La2Zn17 (space group R-3m), (10-11) surface, ending in LaZn2 over 2 Zn and, on the other side, ending in Zn over LaZn2 by r2SCAN → surface energy γ̄ (mean of top and bottom surfaces) 1.18 J/m2, azimuthally averaged mean surface stress (tensile > 0) 0.6 N/m